Relaxed structures from a DFT study of these cases:
- an S vacancy with added F near the interface of h-BN on monolayer MoS2
- an S vacancy near the interface of h-BN on monolayer MoS2

They can include metastable forms and reference structures, such as a clean host or a free molecule. Learned potentials proposed many of the starting structures, and made any amorphous part.

A periodic cell (B126Mo26N126S51, charge +2), relaxed in r2SCAN+rVV10:
329
Lattice="11.4384 0 0 0 19.8119 0 0 0 16.3476" pbc="T T T"
S 1.124 0.603 1.493
S 9.5 1.385 1.455
S 6.426 2.12 1.488
S 3.34 2.898 1.519
S 0.238 3.676 1.493
S 8.646 4.428 1.493
S 5.547 5.19 1.523
S 2.457 5.956 1.536
S 10.82 6.722 1.544
S 7.75 7.477 1.544
S 4.666 8.244 1.546
S 11.267 15.113 1.55
S 8.184 15.873 1.536
S 5.098 16.636 1.544
S 2.021 17.39 1.544
S 10.401 18.17 1.498
S 7.291 18.937 1.496
S 4.213 19.669 1.534
S 1.583 9.009 1.552
S 9.944 9.768 1.554
S 6.866 10.527 1.554
S 3.784 11.294 1.556
S 0.705 12.059 1.558
S 9.065 12.817 1.552
S 5.981 13.581 1.552
S 2.903 14.347 1.555
Mo 10.785 0.154 3.022
Mo 7.786 0.894 3.018
Mo 1.552 2.388 3.049
Mo 9.928 3.113 3.018
Mo 6.885 3.896 3.048
Mo 4.666 1.635 3.074
Mo 3.783 4.674 3.075
Mo 0.694 5.433 3.086
Mo 9.064 6.19 3.091
Mo 5.987 6.96 3.089
Mo 2.903 7.728 3.097
Mo 11.262 8.492 3.105
Mo 8.185 9.252 3.105
Mo 5.105 10.018 3.105
Mo 2.024 10.785 3.108
Mo 10.382 11.548 3.108
Mo 7.303 12.31 3.105
Mo 4.223 13.076 3.108
Mo 1.144 13.844 3.108
Mo 9.503 14.609 3.098
Mo 6.425 15.372 3.096
Mo 3.341 16.133 3.104
Mo 0.257 16.902 3.095
Mo 8.629 17.684 3.058
Mo 5.547 18.42 3.088
Mo 2.45 19.176 3.088
S 1.063 0.649 4.604
S 6.491 2.127 4.597
S 3.326 2.894 4.616
S 0.207 3.605 4.601
S 8.639 4.342 4.603
S 5.56 5.161 4.621
S 2.462 5.934 4.638
S 10.819 6.701 4.645
S 7.743 7.457 4.646
S 4.669 8.228 4.649
S 8.19 15.907 4.635
S 5.113 16.649 4.648
S 2.015 17.407 4.648
S 10.354 18.242 4.609
S 7.357 18.98 4.605
S 4.217 19.687 4.634
S 1.588 8.999 4.656
S 9.942 9.762 4.659
S 6.865 10.525 4.658
S 3.786 11.292 4.66
S 0.705 12.058 4.661
S 9.063 12.826 4.656
S 5.986 13.591 4.655
S 2.904 14.352 4.66
S 11.257 15.126 4.652
B 5.09 0.094 7.924
N 8.902 0.093 7.891
B 2.639 0.566 7.927
N 6.451 0.565 7.906
B 0.188 1.037 7.91
N 4.001 1.038 7.936
N 1.55 1.51 7.936
B 9.175 1.509 7.886
B 6.723 1.982 7.908
N 10.537 1.981 7.895
N 8.085 2.453 7.89
N 5.634 2.925 7.939
B 10.81 3.396 7.944
B 8.358 3.868 7.915
N 9.721 4.339 7.937
N 7.268 4.811 7.926
B 7.541 6.227 7.936
N 8.903 6.698 7.94
N 6.45 7.17 7.947
B 9.175 8.113 7.949
N 8.085 9.057 7.942
B 1.822 16.131 7.948
N 3.184 16.603 7.941
N 0.731 17.075 7.935
B 3.456 18.018 7.926
B 1.004 18.49 7.914
N 4.818 18.49 7.932
N 2.367 18.963 7.904
B 9.992 18.962 7.918
B 7.541 19.433 7.919
N 11.354 19.434 7.904
B 4.272 2.454 7.963
B 1.822 2.925 7.985
N 3.183 3.397 8.008
N 0.733 3.868 7.997
B 5.905 4.34 7.955
B 3.455 4.811 8.027
B 1.005 5.282 8.027
N 4.816 5.283 8.001
B 9.993 5.755 7.964
N 11.354 6.225 8.01
B 5.088 6.698 7.988
B 2.638 7.169 8.032
B 0.188 7.641 8.002
N 3.999 7.641 8.008
N 1.549 8.112 8.018
B 6.723 8.585 7.95
N 10.537 8.584 7.968
B 4.272 9.056 7.985
B 1.821 9.527 7.991
N 5.634 9.529 7.966
N 3.183 9.999 7.981
B 10.809 10 7.978
N 0.732 10.472 7.978
B 8.358 10.473 7.981
B 5.907 10.944 7.991
N 9.72 10.944 7.99
B 3.456 11.415 7.981
N 7.269 11.416 8.008
B 1.004 11.887 7.982
N 4.818 11.887 7.997
N 2.366 12.359 7.975
B 9.991 12.36 8.021
B 7.541 12.831 8.048
N 11.353 12.831 8.004
B 5.091 13.302 8.021
B 2.639 13.773 7.979
B 0.187 14.246 8.001
N 4.001 14.245 7.997
N 1.549 14.717 7.969
N 10.536 15.189 8.023
B 4.274 15.66 7.986
N 5.635 16.131 8.013
B 10.808 16.603 7.977
B 8.357 17.074 8
B 5.907 17.546 7.973
N 9.719 17.547 7.965
N 7.268 18.018 7.966
N 2.366 5.754 8.052
N 8.903 13.303 8.059
N 6.452 13.774 8.06
B 9.175 14.718 8.054
B 6.724 15.188 8.051
N 8.085 15.661 8.057
N 5.076 0.137 11.226
B 8.889 0.137 11.216
N 2.625 0.609 11.223
B 6.438 0.609 11.22
N 0.174 1.081 11.215
B 3.987 1.081 11.224
B 1.536 1.552 11.22
N 9.161 1.552 11.21
N 6.71 2.024 11.216
B 10.523 2.024 11.214
N 4.26 2.495 11.224
B 8.072 2.496 11.215
N 1.808 2.967 11.224
B 5.621 2.967 11.224
B 3.17 3.439 11.229
N 10.795 3.439 11.22
B 0.719 3.911 11.228
N 8.344 3.911 11.222
N 5.894 4.382 11.233
B 9.706 4.383 11.227
N 3.442 4.854 11.239
B 7.255 4.854 11.234
N 0.991 5.326 11.24
B 4.804 5.326 11.242
B 2.353 5.798 11.247
N 9.978 5.798 11.242
N 7.527 6.269 11.247
B 11.34 6.27 11.248
N 10.796 16.647 11.246
B 0.719 17.119 11.244
N 8.344 17.119 11.241
N 5.893 17.59 11.241
B 9.706 17.59 11.236
N 3.442 18.062 11.239
B 7.255 18.062 11.233
N 0.991 18.534 11.232
B 4.804 18.534 11.235
B 2.353 19.006 11.231
N 9.979 19.006 11.221
N 7.527 19.477 11.22
B 11.34 19.477 11.222
N 5.076 6.741 11.254
B 8.889 6.741 11.251
N 2.625 7.213 11.26
B 6.438 7.213 11.257
N 0.174 7.685 11.261
B 3.987 7.685 11.263
B 1.536 8.156 11.266
N 9.161 8.156 11.264
N 6.71 8.628 11.269
B 10.523 8.628 11.268
N 4.259 9.1 11.272
B 8.072 9.1 11.27
N 1.808 9.571 11.274
B 5.621 9.572 11.274
B 3.17 10.043 11.276
N 10.796 10.043 11.276
B 0.719 10.515 11.277
N 8.344 10.515 11.276
N 5.893 10.987 11.278
B 9.706 10.986 11.277
N 3.442 11.458 11.28
B 7.255 11.458 11.277
N 0.991 11.93 11.278
B 4.804 11.93 11.278
B 2.353 12.402 11.277
N 9.979 12.401 11.276
N 7.527 12.873 11.275
B 11.34 12.873 11.275
N 5.076 13.345 11.275
B 8.889 13.345 11.272
N 2.625 13.817 11.273
B 6.438 13.817 11.271
N 0.174 14.288 11.269
B 3.987 14.289 11.27
B 1.536 14.76 11.266
N 9.162 14.76 11.263
N 6.71 15.232 11.261
B 10.523 15.232 11.259
N 4.259 15.704 11.26
B 8.072 15.704 11.255
N 1.808 16.175 11.255
B 5.621 16.175 11.254
B 3.17 16.647 11.252
N 3.188 3.396 14.448
N 0.738 3.867 14.444
N 2.371 5.754 14.447
B 5.094 0.093 14.532
N 8.907 0.093 14.511
B 2.643 0.566 14.528
N 6.456 0.565 14.523
B 0.193 1.037 14.507
N 4.005 1.038 14.522
N 1.555 1.509 14.496
B 9.18 1.508 14.511
B 6.728 1.98 14.517
N 10.542 1.98 14.494
B 4.277 2.453 14.488
N 8.09 2.452 14.52
B 1.827 2.924 14.456
N 5.639 2.924 14.502
B 10.815 3.395 14.477
B 8.363 3.867 14.521
B 5.911 4.339 14.506
N 9.726 4.338 14.505
B 3.46 4.811 14.453
N 7.273 4.81 14.534
B 1.01 5.282 14.454
N 4.821 5.282 14.485
B 9.998 5.753 14.52
N 11.359 6.224 14.492
B 5.093 6.697 14.524
B 2.643 7.168 14.493
B 0.193 7.639 14.528
N 4.004 7.64 14.522
N 1.554 8.111 14.524
N 7.274 11.415 14.549
B 9.996 12.359 14.534
B 7.546 12.83 14.504
B 5.096 13.301 14.531
N 8.908 13.302 14.488
N 6.457 13.773 14.489
B 0.192 14.245 14.541
B 9.179 14.716 14.476
B 6.729 15.187 14.474
N 10.54 15.188 14.504
B 4.278 15.659 14.54
N 8.09 15.659 14.455
N 5.64 16.13 14.499
B 10.813 16.603 14.517
B 8.362 17.073 14.475
B 5.912 17.545 14.51
N 9.723 17.546 14.495
N 7.273 18.017 14.491
N 4.823 18.489 14.546
B 9.996 18.961 14.513
B 7.545 19.432 14.508
N 11.358 19.434 14.535
B 7.545 6.225 14.559
N 8.908 6.696 14.569
N 6.455 7.168 14.571
B 9.18 8.112 14.583
B 6.728 8.584 14.587
N 10.542 8.583 14.574
B 4.277 9.055 14.562
N 8.091 9.056 14.599
B 1.826 9.526 14.562
N 5.639 9.527 14.584
N 3.188 9.998 14.576
B 10.814 9.999 14.576
N 0.737 10.471 14.579
B 8.363 10.471 14.572
B 5.912 10.943 14.565
N 9.725 10.944 14.567
B 3.461 11.414 14.578
B 1.009 11.886 14.576
N 4.823 11.886 14.56
N 2.371 12.358 14.585
N 11.358 12.83 14.552
B 2.644 13.773 14.571
N 4.006 14.244 14.55
N 1.554 14.716 14.568
B 1.826 16.131 14.569
N 3.189 16.603 14.573
N 0.736 17.075 14.561
B 3.461 18.018 14.564
B 1.009 18.49 14.555
N 2.371 18.962 14.566

A periodic cell (B126Mo26N126S51, charge -1, net moment 1 μB), relaxed in r2SCAN+rVV10:
329
Lattice="11.4384 0 0 0 19.8119 0 0 0 16.3476" pbc="T T T"
S 11.134 2.978 1.425
S 8.034 3.759 1.448
S 8.93 0.702 1.478
S 5.857 1.465 1.506
S 2.8 2.221 1.454
S 4.973 4.519 1.494
S 1.865 5.275 1.488
S 10.273 6.026 1.491
S 7.167 6.811 1.51
S 4.074 7.563 1.53
S 1.003 8.322 1.544
S 9.374 9.08 1.545
S 1.453 16.704 1.549
S 9.811 17.464 1.539
S 6.732 18.23 1.537
S 3.657 18.988 1.53
S 0.582 19.747 1.483
S 6.283 9.851 1.55
S 3.201 10.613 1.56
S 0.125 11.37 1.563
S 8.488 12.129 1.564
S 5.406 12.898 1.566
S 2.326 13.66 1.567
S 10.687 14.414 1.563
S 7.608 15.178 1.561
S 4.53 15.944 1.56
Mo 1.038 1.77 2.966
Mo 9.38 2.537 2.962
Mo 6.301 3.25 3.045
Mo 3.201 3.997 3.032
Mo 0.113 4.684 3.012
Mo 8.5 5.511 3.034
Mo 7.182 0.217 3.065
Mo 4.092 0.974 3.06
Mo 5.407 6.284 3.065
Mo 2.313 7.03 3.08
Mo 10.691 7.786 3.086
Mo 7.609 8.567 3.09
Mo 4.522 9.327 3.103
Mo 1.443 10.09 3.112
Mo 9.806 10.85 3.114
Mo 6.726 11.62 3.116
Mo 3.646 12.387 3.12
Mo 0.566 13.148 3.121
Mo 8.928 13.909 3.118
Mo 5.849 14.677 3.118
Mo 2.768 15.445 3.115
Mo 11.129 16.206 3.105
Mo 8.053 16.97 3.1
Mo 4.976 17.735 3.098
Mo 1.892 18.506 3.078
Mo 10.26 19.278 3.057
S 0.567 0.058 4.586
S 8.987 0.804 4.58
S 5.854 1.49 4.614
S 2.718 2.262 4.595
S 8.114 3.747 4.588
S 4.965 4.498 4.601
S 1.837 5.187 4.598
S 10.261 5.927 4.601
S 7.181 6.764 4.613
S 4.079 7.524 4.638
S 9.818 17.512 4.639
S 6.743 18.267 4.645
S 3.648 19.024 4.634
S 1.001 8.287 4.651
S 9.369 9.047 4.652
S 6.288 9.825 4.657
S 3.206 10.595 4.667
S 0.124 11.36 4.671
S 8.489 12.124 4.67
S 5.41 12.896 4.673
S 2.327 13.665 4.673
S 10.687 14.429 4.67
S 7.612 15.196 4.666
S 4.531 15.964 4.665
S 1.447 16.741 4.656
B 5.262 0.322 7.934
B 2.809 0.794 7.926
B 0.358 1.265 7.943
N 4.171 1.265 7.906
N 1.72 1.737 7.922
B 9.346 1.736 7.945
B 6.895 2.209 7.925
N 10.707 2.208 7.912
B 4.444 2.681 7.897
N 8.257 2.68 7.929
B 1.992 3.152 7.899
N 5.806 3.153 7.906
N 3.355 3.626 7.9
B 10.98 3.624 7.894
N 0.903 4.096 7.896
B 8.528 4.096 7.908
B 6.078 4.569 7.923
N 9.89 4.568 7.9
B 3.627 5.041 7.934
N 7.439 5.041 7.924
B 1.177 5.511 7.922
B 10.163 5.983 7.911
N 0.087 6.455 7.929
B 7.711 6.456 7.946
N 9.073 6.928 7.934
N 9.074 0.322 8.007
N 6.624 0.793 7.953
N 4.989 5.513 7.957
N 2.538 5.984 7.961
B 5.26 6.927 8.005
B 2.811 7.398 8.015
N 6.622 7.399 8.001
B 0.36 7.87 7.97
N 1.721 8.341 8.025
B 9.345 8.342 7.957
B 6.894 8.813 8.018
N 10.708 8.813 7.967
N 8.255 9.285 7.989
B 1.993 9.755 8.041
B 10.98 10.228 7.977
N 0.904 10.699 8.01
B 8.528 10.7 7.981
B 6.077 11.171 8.036
N 9.89 11.172 7.964
B 3.626 11.642 8.047
N 7.438 11.643 8
B 1.176 12.114 7.999
N 4.987 12.114 8.04
N 2.537 12.586 8.018
B 10.163 12.587 7.967
N 0.087 13.059 7.976
B 7.711 13.059 7.984
B 5.26 13.529 8.001
N 9.073 13.531 7.974
B 2.809 14.002 7.993
N 6.622 14.002 7.991
B 0.358 14.475 7.991
N 4.171 14.473 7.986
N 1.72 14.946 7.991
B 9.346 14.947 8.002
B 6.896 15.418 7.994
N 10.708 15.419 8.016
B 4.444 15.889 7.973
N 8.257 15.89 8.021
B 1.992 16.362 7.992
N 5.806 16.361 7.985
N 3.354 16.833 7.972
B 10.98 16.834 8.036
N 0.903 17.305 8.024
B 8.53 17.305 8.037
B 6.079 17.776 7.985
B 3.627 18.248 7.958
N 7.441 18.248 8.024
B 1.175 18.721 7.998
N 4.989 18.719 7.956
N 2.536 19.191 7.962
B 10.163 19.192 8.027
N 0.085 19.663 8.007
B 7.713 19.663 7.996
N 4.172 7.87 8.055
B 4.443 9.284 8.071
N 5.804 9.757 8.064
N 3.354 10.227 8.078
N 9.891 17.777 8.06
N 5.263 0.325 11.227
B 9.076 0.325 11.22
N 2.812 0.797 11.22
B 6.625 0.797 11.222
N 0.361 1.269 11.209
B 4.173 1.268 11.219
B 1.722 1.74 11.21
N 9.348 1.74 11.206
N 6.897 2.212 11.211
B 10.71 2.212 11.205
N 4.446 2.683 11.213
B 8.259 2.683 11.207
N 1.995 3.155 11.206
B 5.808 3.155 11.212
B 3.356 3.627 11.211
N 10.982 3.627 11.201
B 0.905 4.099 11.207
N 8.531 4.099 11.207
N 6.08 4.57 11.215
B 9.893 4.57 11.208
N 3.629 5.042 11.217
B 7.442 5.042 11.217
N 1.177 5.514 11.217
B 4.991 5.514 11.223
B 2.539 5.985 11.225
N 10.165 5.986 11.22
B 0.088 6.457 11.227
N 7.714 6.457 11.229
N 5.263 6.929 11.236
B 9.076 6.929 11.233
N 2.812 7.401 11.241
B 6.625 7.4 11.241
N 0.36 7.872 11.245
B 4.173 7.872 11.247
B 9.893 17.779 11.249
N 3.629 18.25 11.248
B 7.442 18.25 11.246
N 1.178 18.722 11.238
B 4.99 18.722 11.243
B 2.539 19.194 11.235
N 10.165 19.194 11.23
B 0.088 19.665 11.225
N 7.714 19.665 11.228
B 1.722 8.344 11.251
N 9.348 8.344 11.25
N 6.897 8.816 11.257
B 10.71 8.816 11.256
N 4.446 9.287 11.263
B 8.259 9.287 11.261
N 1.994 9.759 11.268
B 5.808 9.759 11.266
B 3.357 10.231 11.271
N 10.982 10.231 11.271
B 0.905 10.703 11.275
N 8.531 10.703 11.275
N 6.08 11.175 11.278
B 9.893 11.174 11.278
N 3.629 11.646 11.281
B 7.442 11.646 11.28
N 1.178 12.118 11.284
B 4.991 12.118 11.282
B 2.54 12.59 11.284
N 10.165 12.589 11.284
B 0.089 13.061 11.284
N 7.714 13.061 11.285
N 5.263 13.533 11.285
B 9.076 13.533 11.284
N 2.812 14.005 11.284
B 6.625 14.005 11.283
N 0.361 14.476 11.282
B 4.174 14.477 11.281
B 1.723 14.948 11.279
N 9.348 14.948 11.279
N 6.897 15.42 11.277
B 10.71 15.42 11.275
N 4.446 15.892 11.273
B 8.259 15.892 11.271
N 1.995 16.363 11.268
B 5.808 16.364 11.268
B 3.356 16.835 11.263
N 10.982 16.835 11.261
B 0.905 17.307 11.256
N 8.531 17.307 11.257
N 6.08 17.778 11.254
N 9.077 0.325 14.413
B 9.35 1.739 14.44
N 10.711 2.211 14.439
N 4.176 7.874 14.44
N 9.895 17.779 14.447
B 10.167 19.194 14.424
N 0.089 19.666 14.427
B 5.266 0.326 14.524
B 2.813 0.798 14.515
N 6.627 0.796 14.489
B 0.361 1.269 14.451
N 4.175 1.269 14.533
N 1.723 1.741 14.489
B 6.899 2.212 14.496
B 4.448 2.685 14.528
N 8.261 2.683 14.47
B 1.996 3.156 14.505
N 5.81 3.156 14.52
N 3.358 3.628 14.517
B 10.983 3.626 14.486
N 0.907 4.099 14.495
B 8.533 4.098 14.498
B 6.082 4.572 14.505
N 9.894 4.57 14.503
B 3.631 5.043 14.495
N 7.443 5.043 14.502
B 1.18 5.514 14.501
N 4.993 5.516 14.482
N 2.542 5.987 14.478
B 10.167 5.985 14.524
N 0.091 6.458 14.514
B 7.715 6.458 14.506
B 5.264 6.931 14.464
N 9.077 6.93 14.527
B 2.814 7.402 14.465
N 6.626 7.403 14.475
B 0.364 7.872 14.52
N 1.725 8.345 14.483
B 9.349 8.344 14.545
B 6.898 8.817 14.496
B 4.447 9.288 14.459
N 8.259 9.288 14.539
B 1.997 9.759 14.502
N 5.808 9.76 14.476
N 3.358 10.231 14.476
B 6.08 11.174 14.526
B 3.63 11.646 14.522
N 4.991 12.118 14.533
N 10.712 15.422 14.547
N 8.261 15.893 14.535
B 10.984 16.837 14.498
N 0.906 17.308 14.5
B 8.534 17.308 14.486
B 6.083 17.78 14.531
B 3.63 18.252 14.545
N 7.444 18.25 14.478
B 1.178 18.724 14.481
N 4.993 18.723 14.536
N 2.54 19.195 14.512
B 7.717 19.666 14.459
N 10.712 8.816 14.55
B 10.984 10.23 14.572
N 0.908 10.702 14.55
B 8.532 10.703 14.573
N 9.894 11.174 14.6
N 7.442 11.646 14.567
B 1.18 12.117 14.573
N 2.541 12.589 14.557
B 10.167 12.59 14.606
N 0.09 13.062 14.599
B 7.715 13.062 14.589
B 5.264 13.533 14.572
N 9.077 13.534 14.601
B 2.813 14.005 14.579
N 6.626 14.005 14.582
B 0.362 14.478 14.579
N 4.175 14.477 14.583
N 1.724 14.95 14.575
B 9.35 14.95 14.564
B 6.9 15.421 14.566
B 4.448 15.893 14.579
B 1.995 16.366 14.553
N 5.81 16.364 14.562
N 3.358 16.837 14.564

A periodic cell (B126Mo26N126S51, charge -1, net moment 1 μB), relaxed in r2SCAN+rVV10:
329
Lattice="11.4384 0 0 0 19.8119 0 0 0 16.3476" pbc="T T T"
S 8.209 3.692 1.425
S 5.109 4.471 1.448
S 9.094 0.652 1.483
S 6.005 1.416 1.477
S 2.935 2.178 1.507
S 11.315 2.937 1.454
S 2.05 5.235 1.495
S 10.38 5.991 1.49
S 7.351 6.739 1.492
S 4.242 7.526 1.512
S 1.148 8.28 1.532
S 9.519 9.036 1.546
S 6.452 9.795 1.547
S 9.967 17.418 1.549
S 6.885 18.18 1.539
S 3.809 18.945 1.536
S 0.735 19.703 1.53
S 3.358 10.567 1.553
S 0.276 11.327 1.561
S 8.642 12.083 1.565
S 5.565 12.844 1.566
S 2.481 13.611 1.567
S 10.84 14.372 1.569
S 7.763 15.129 1.564
S 4.683 15.893 1.562
S 1.606 16.657 1.561
Mo 9.551 2.487 2.966
Mo 6.454 3.249 2.962
Mo 3.377 3.963 3.046
Mo 0.278 4.713 3.033
Mo 8.63 5.397 3.013
Mo 5.575 6.225 3.035
Mo 7.334 0.182 3.057
Mo 4.259 0.931 3.065
Mo 1.169 1.688 3.06
Mo 2.483 6.999 3.066
Mo 10.827 7.745 3.082
Mo 7.768 8.499 3.088
Mo 4.685 9.282 3.092
Mo 1.596 10.043 3.105
Mo 9.958 10.805 3.114
Mo 6.884 11.564 3.116
Mo 3.801 12.335 3.118
Mo 0.72 13.1 3.122
Mo 9.081 13.862 3.122
Mo 6.004 14.625 3.119
Mo 2.924 15.391 3.119
Mo 11.281 16.159 3.117
Mo 8.204 16.922 3.106
Mo 5.128 17.686 3.1
Mo 2.053 18.449 3.099
Mo 10.406 19.221 3.078
S 9.08 0.774 4.585
S 6.061 1.517 4.581
S 2.933 2.203 4.614
S 11.233 2.978 4.595
S 5.19 4.458 4.589
S 2.041 5.213 4.601
S 10.351 5.902 4.599
S 7.339 6.639 4.601
S 4.257 7.478 4.615
S 1.153 8.24 4.64
S 6.892 18.229 4.639
S 3.82 18.981 4.645
S 0.726 19.739 4.634
S 9.517 9.002 4.652
S 6.448 9.761 4.654
S 3.363 10.541 4.659
S 0.28 11.31 4.669
S 8.641 12.074 4.673
S 5.565 12.84 4.672
S 2.484 13.611 4.674
S 10.841 14.378 4.675
S 7.763 15.145 4.67
S 4.688 15.912 4.667
S 1.608 16.677 4.665
S 9.96 17.456 4.657
B 5.215 0.338 7.945
B 2.763 0.81 7.926
N 4.125 1.281 7.911
N 1.673 1.753 7.924
B 6.848 2.224 7.915
N 10.66 2.224 7.949
B 4.397 2.697 7.899
N 8.21 2.696 7.904
B 1.946 3.169 7.908
N 5.759 3.168 7.901
N 3.308 3.641 7.902
B 10.933 3.639 7.913
N 0.857 4.112 7.915
B 8.482 4.112 7.888
B 6.031 4.584 7.903
N 9.844 4.583 7.898
B 3.58 5.056 7.935
N 7.393 5.056 7.892
B 1.13 5.528 7.939
N 4.942 5.529 7.942
B 10.117 5.999 7.911
N 0.041 6.471 7.946
B 7.664 6.471 7.916
N 9.027 6.943 7.916
B 9.3 8.357 7.948
N 9.026 0.338 8.02
N 6.577 0.809 7.962
B 0.311 1.282 7.961
B 9.299 1.752 7.954
N 2.492 6 7.972
B 5.214 6.943 7.981
B 2.764 7.414 8.021
N 6.575 7.415 7.966
B 0.313 7.885 7.987
N 4.125 7.886 8.041
N 1.674 8.357 8.043
B 6.847 8.829 7.987
N 10.662 8.829 7.979
N 8.209 9.301 7.966
N 5.758 9.772 8.037
B 10.934 10.243 7.992
N 0.857 10.715 8.033
B 8.482 10.716 7.968
B 6.03 11.187 8.016
N 9.844 11.187 7.968
B 3.579 11.658 8.048
N 7.392 11.659 7.981
B 1.129 12.13 8.015
N 4.941 12.13 8.03
N 2.49 12.601 8.029
B 10.116 12.603 7.973
N 0.04 13.074 7.988
B 7.665 13.075 7.978
B 5.213 13.545 7.999
N 9.027 13.547 7.974
B 2.762 14.017 7.997
N 6.575 14.018 7.989
B 0.311 14.49 7.994
N 4.124 14.489 7.989
N 1.673 14.961 7.99
B 9.299 14.963 8.006
B 6.849 15.434 8.004
N 10.661 15.434 8.016
B 4.397 15.905 7.981
N 8.21 15.906 8.031
B 1.945 16.377 7.986
N 5.76 16.377 8.001
N 3.308 16.848 7.973
B 10.933 16.85 8.034
N 0.856 17.321 8.014
B 6.032 17.792 8.005
B 3.58 18.264 7.963
N 7.394 18.264 8.044
B 1.128 18.736 7.994
N 4.943 18.734 7.974
N 2.49 19.207 7.958
B 10.116 19.208 8.037
N 0.038 19.679 8.013
B 7.666 19.678 8.009
B 4.396 9.3 8.057
B 1.946 9.771 8.056
N 3.307 10.243 8.08
B 8.483 17.321 8.051
N 9.844 17.793 8.067
N 5.215 0.34 11.229
B 9.028 0.34 11.227
N 2.764 0.811 11.229
B 6.577 0.811 11.221
N 0.313 1.283 11.223
B 4.125 1.283 11.222
B 1.674 1.755 11.222
N 9.3 1.755 11.211
N 6.849 2.227 11.206
B 10.662 2.227 11.213
N 4.398 2.698 11.212
B 8.211 2.698 11.205
N 1.947 3.17 11.214
B 5.76 3.17 11.207
B 3.308 3.642 11.213
N 10.934 3.642 11.208
B 0.857 4.114 11.213
N 8.483 4.114 11.201
N 6.032 4.585 11.206
B 9.845 4.585 11.207
N 3.581 5.057 11.215
B 7.394 5.057 11.207
N 1.13 5.529 11.219
B 4.943 5.528 11.216
B 2.492 6 11.223
N 10.117 6 11.217
B 0.04 6.472 11.226
N 7.666 6.472 11.219
N 5.215 6.944 11.228
B 9.028 6.944 11.226
N 2.764 7.415 11.237
B 6.577 7.415 11.232
N 0.312 7.887 11.242
B 4.126 7.887 11.241
B 1.674 8.359 11.248
N 9.3 8.359 11.245
N 6.849 8.831 11.249
B 4.942 18.737 11.247
B 2.491 19.208 11.245
N 10.117 19.208 11.24
B 0.04 19.68 11.238
N 7.666 19.68 11.231
B 10.662 8.83 11.252
N 4.398 9.302 11.257
B 8.211 9.302 11.255
N 1.947 9.774 11.264
B 5.76 9.774 11.261
B 3.309 10.246 11.268
N 10.934 10.246 11.269
B 0.858 10.717 11.273
N 8.483 10.717 11.272
N 6.032 11.189 11.275
B 9.845 11.189 11.276
N 3.581 11.661 11.28
B 7.394 11.661 11.278
N 1.13 12.133 11.284
B 4.943 12.133 11.281
B 2.492 12.604 11.284
N 10.117 12.604 11.286
B 0.041 13.076 11.286
N 7.666 13.076 11.286
N 5.215 13.548 11.286
B 9.028 13.548 11.286
N 2.764 14.02 11.287
B 6.577 14.02 11.285
N 0.313 14.491 11.287
B 4.126 14.491 11.284
B 1.675 14.963 11.284
N 9.3 14.963 11.284
N 6.849 15.435 11.28
B 10.662 15.435 11.281
N 4.398 15.906 11.278
B 8.211 15.907 11.276
N 1.947 16.378 11.276
B 5.76 16.378 11.272
B 3.308 16.85 11.27
N 10.934 16.849 11.27
B 0.858 17.322 11.266
N 8.483 17.321 11.263
N 6.032 17.793 11.257
B 9.845 17.793 11.258
N 3.581 18.265 11.255
B 7.394 18.265 11.25
N 1.13 18.736 11.251
N 9.027 0.339 14.413
B 9.299 1.754 14.442
N 4.125 7.889 14.434
B 10.116 19.209 14.445
B 7.666 19.68 14.441
B 5.215 0.341 14.51
B 2.763 0.813 14.537
N 6.576 0.811 14.46
B 0.311 1.284 14.486
N 4.125 1.284 14.533
N 1.673 1.756 14.522
B 6.849 2.226 14.473
N 10.66 2.226 14.463
B 4.398 2.699 14.524
N 8.21 2.697 14.453
B 1.946 3.171 14.522
N 5.759 3.17 14.501
N 3.308 3.643 14.523
B 10.933 3.642 14.495
N 0.857 4.114 14.506
B 8.482 4.113 14.492
B 6.031 4.586 14.496
N 9.844 4.585 14.5
B 3.581 5.059 14.491
N 7.393 5.058 14.497
B 1.13 5.529 14.495
N 4.942 5.531 14.476
N 2.491 6.002 14.469
B 10.117 6 14.517
N 0.041 6.473 14.499
B 7.665 6.473 14.509
B 5.214 6.945 14.465
N 9.027 6.944 14.525
B 2.764 7.417 14.45
N 6.575 7.417 14.486
B 0.313 7.887 14.498
N 1.674 8.36 14.458
B 9.299 8.359 14.542
B 6.847 8.831 14.511
N 10.662 8.83 14.532
B 4.396 9.303 14.46
B 1.946 9.774 14.48
N 5.758 9.775 14.492
N 3.307 10.246 14.465
N 0.857 10.717 14.525
B 6.03 11.189 14.541
B 3.579 11.66 14.518
N 4.941 12.132 14.541
N 2.49 12.604 14.548
N 8.211 15.908 14.534
B 10.933 16.852 14.518
N 0.856 17.323 14.532
B 8.483 17.323 14.484
B 6.033 17.794 14.516
N 9.844 17.794 14.462
N 7.394 18.265 14.461
B 1.128 18.738 14.517
N 4.943 18.737 14.526
N 2.49 19.209 14.54
N 0.039 19.681 14.469
N 8.209 9.303 14.55
B 10.934 10.245 14.554
B 8.482 10.717 14.582
N 9.844 11.189 14.594
N 7.391 11.661 14.585
B 1.129 12.132 14.558
B 10.116 12.604 14.603
N 0.04 13.076 14.592
B 7.665 13.076 14.598
B 5.214 13.548 14.577
N 9.027 13.549 14.606
B 2.763 14.019 14.58
N 6.576 14.02 14.588
B 0.312 14.492 14.584
N 4.125 14.491 14.585
N 1.673 14.964 14.585
B 9.299 14.965 14.569
B 6.849 15.436 14.563
N 10.661 15.437 14.558
B 4.398 15.908 14.58
B 1.945 16.38 14.572
N 5.76 16.379 14.553
N 3.308 16.851 14.576
B 3.581 18.267 14.555
